Formula, Method, Remark, Result
C2/m Pt3Si(11-1) on C2/c Pd5B2(100), r²SCAN+rVV10, -, work of separation W_sep 3.47 J m⁻²; shortest interfacial contact distance 2.10 Å; ΔΦ (Pt3Si relative to Pd5B2) 0.50 eV
tetragonal K2PtCl4 (100) grown on orthorhombic Ag2BaSnS4 (010), r²SCAN+rVV10, -, work of separation W_sep 0.20 J m⁻²; shortest interfacial contact distance 3.33 Å; interfacial dipole -0.70 eV
Cr (110)/TiO2-terminated BaTiO3 (001) (cubic perovskite type), r²SCAN+rVV10, this method failed a lab check: a work of adhesion's change between two substrates, work of separation W_sep 2.21 J m⁻²; interfacial work of adhesion (bounded above by 2γ of the metal) 2.21 J m⁻²; wetting angle θ 107 deg
tetragonal Ta2Si (112) grown on trigonal PtSe2 (0001), r²SCAN+rVV10, -, work of separation W_sep 2.03 J m⁻²; shortest interfacial contact distance 2.55 Å; ΔΦ (Ta2Si relative to PtSe2) -1.21 eV
ZrSi2-type HfGe2 (010) grown on trigonal TiTe2 (0001), r²SCAN+rVV10, -, work of separation W_sep 1.24 J m⁻²; shortest interfacial contact distance 2.74 Å; ΔΦ (HfGe2 relative to TiTe2) -1.24 eV
Pt (001)/CeO2 (110) (fluorite type), r²SCAN+rVV10, this method failed a lab check: a work of adhesion's change between two substrates, work of separation W_sep 1.66 J m⁻²; interfacial work of adhesion (bounded above by 2γ of the metal) 1.66 J m⁻²; wetting angle θ 110 deg
"tetragonal AlInAs2 (001) [zincblende (100)] grown on cubic CuI (100), lattice match 2", r²SCAN+rVV10, -, ideal work of separation 1.04 J m⁻²; shortest interfacial contact distance 2.33 Å; interfacial dipole -0.21 eV
orthorhombic TlF (100) grown on hexagonal GaN (11-20), r²SCAN+rVV10, -, work of separation W_sep 0.50 J m⁻²; shortest interfacial contact distance 3.01 Å; interfacial dipole -1.11 eV